Calculated properties

Within isotropic Eliashberg theory in r2SCAN, the Ba-Pt-Cd compound Ba4Pt5Cd (C2/m, no. 12) is found to have a T_c (iso. Eliashberg, r2SCAN) of 0.0 K. CdZn2BeTe4 (P-4m2) was studied in DD-r2SCANH with spin-orbit coupling, where its E_g^dir − E_g (DD-r2SCANH) equals 0.00 eV. Within DFT-r2SCAN, a (0 3 1) slab of Tm-Mg compound Tm3Mg11 (Immm, no. 71) is found to have a surface energy per unit area of 0.9 J m⁻². Within phonons alone in r2SCAN, at 300 K, Ti5Be2B8 (titanium beryllium boride) (Cmmm, no. 65) is found to have a conduction-electron mean free path at room temperature calculated with r2SCAN plus any correction for spin-orbit interaction of 14.1 nm and a ρ_ph(300 K) of 11.53 μΩ cm. Within DFT-r2SCAN, the Nb-Zn-Al compound Nb2Zn5Al (P4/mmm, no. 123) (spin-orbit: if heavy) is found to have a ρ_ph(300 K) along the best-conducting direction (r2SCAN, SOC-corrected where applicable) of 9.42 μΩ cm, a resistivity anisotropy ρ_max/ρ_min (r2SCAN, with any spin-orbit correction) of 1.10, a phonon contribution to the electrical resistivity at 77 K (Ziman formula) of 1.16 μΩ cm, a phonon-limited TCR at room temperature (r2SCAN, including any SOC correction) of 0.379 % per K, a r2SCAN Drude scattering time τ of electrons at room temperature, including any SOC correction of 23.5 fs and an unscreened free-carrier plasma energy (r2SCAN meta-GGA, any SOC correction included) of 4.63 eV. Li3Y3Se2O12 (Ia-3d, no. 230) was studied in DFT-HSE06, where its calculated lowest direct bandgap equals 4.87 eV, its calculated band gap including spin-orbit coupling equals 4.86 eV, its ρ_calc equals 4.94 g cm⁻³ and its E_compound − E_competing phases equals 64 meV atom⁻¹. CaAl2O4 (R3) was studied in DFT-r2SCAN, where its electronic contribution to the dielectric constant equals 2.15, its minimum optical phonon frequency at q = 0 equals 80 cm-1 and its highest optical phonon frequency for q → 0 including the nonanalytic term equals 990 cm-1. Ba4PdAs2 (I-42d) was studied in r2SCAN+rVV10, where its ρ_calc equals 5.60 g cm⁻³, its E_compound − E_competing phases equals 9 meV atom⁻¹ and its E_coh equals 3.91 eV/atom. BaBi3O4SeCl (P4/nmm, no. 129) was studied in DFT-r2SCAN, where its net magnetization equals 0.0 Bohr magnetons per atom. In3Te4 (indium telluride) (R-3m, no. 166) was studied in r2SCAN+rVV10, where its E_f equals -0.4 eV/atom. Within DFT-r2SCAN, Zr4Mo3Re3Tc2 (Pm) is found to have a net magnetization of 0.0 Bohr magnetons per atom. Within DFT-HSE06, DyBiO3 (dysprosium bismuth oxide) (R3c, no. 161) is found to have a ρ_calc of 8.52 g cm⁻³ and an E_compound − E_competing phases of 45 meV atom⁻¹. the Y-Mg-Zr compound YMg4Zr3 (Im-3m, no. 229) was studied in DFT-r2SCAN, where its B_0 equals 64 GPa. Within DFT-r2SCAN, Al3Zr10N16 (aluminum zirconium nitride) (R-3m, no. 166) is found to have a B_0 of 219 GPa. the Zn-Ga-Al compound ZnGa3Al3 (R3, no. 146) was studied in DFT-r2SCAN, where its B_0 equals 75 GPa. Li3MgHf8Zr4N16 (I4/mmm, no. 139) was studied in DFT-PBEsol, where its G equals 185 GPa and its tensile modulus equals 446 GPa.